Computed values

Compound  Space group  System  Method  Remark  Result
NiAs-type CoSb(11-20)  -  9.6 Å film  r2SCAN  -  mean distance to the nearest neighbour 2.501 Å; distance between the film's outermost nuclei 7.794 Å; shortest distance between two atoms 2.437 Å
VAu8(001)  I4/mmm  6.0 Å film  r2SCAN  not the ground state  mean distance to the nearest neighbour 2.834 Å; distance between the film's outermost nuclei 3.981 Å; shortest distance between two atoms 2.765 Å
TiTa2Ge2(100)  P4/mbm  6.7 Å film  r2SCAN  -  mean distance to the nearest neighbour 2.622 Å; distance between the film's outermost nuclei 5.459 Å; shortest distance between two atoms 2.598 Å
PtPdTe4  C2/m  (110) surface, 7.9 Å film  r2SCAN  -  mean distance to the nearest neighbour 2.606 Å; distance between the film's outermost nuclei 7.278 Å; shortest distance between two atoms 2.560 Å
K2Ag2GeSe4  Fddd  (010) surface, 13.7 Å film  r2SCAN  -  mean distance to the nearest neighbour 2.604 Å; distance between the film's outermost nuclei 13.19 Å; shortest distance between two atoms 2.349 Å
SrPd5Bi2  -  slab cut parallel to the (001) plane, about 12 Å thick (on the ordered crystal's own axes), with As for the outermost Bi  PBEsol  -  mean distance to the nearest neighbour 2.651 Å; height between the outermost atoms 10.37 Å; distance from a replaced site to the nearest atom of the rest of the film 2.332 Å
CaV3O8  C2/m  (110) surface, 4.7 Å film  r2SCAN  -  mean distance to the nearest neighbour 1.769 Å; distance between the film's outermost nuclei 3.070 Å; shortest distance between two atoms 1.630 Å
RuCu2Al6(0001)  P-3m1  10.2 Å film  r2SCAN  -  mean distance to the nearest neighbour 2.447 Å; distance between the film's outermost nuclei 7.902 Å; shortest distance between two atoms 2.398 Å
BaAuSbTe3(010)  P2_1/m  8.9 Å film  r2SCAN  -  mean distance to the nearest neighbour 2.853 Å; distance between the film's outermost nuclei 7.537 Å; shortest distance between two atoms 2.636 Å
Ba2Ag  Pnma  (010) surface, 4.8 Å film  r2SCAN  -  mean distance to the nearest neighbour 3.128 Å; distance between the film's outermost nuclei 3.575 Å; shortest distance between two atoms 2.748 Å
Sr3BeN2O(110)  P4/mmm  7.9 Å film  HSE06  -  mean distance to the nearest neighbour 2.067 Å; distance between the film's outermost nuclei 5.510 Å; shortest distance between two atoms 1.535 Å
MgAgSn(110)  F-43m  18.2 Å film  r2SCAN  -  mean distance to the nearest neighbour 2.782 Å; distance between the film's outermost nuclei 16.20 Å; shortest distance between two atoms 2.743 Å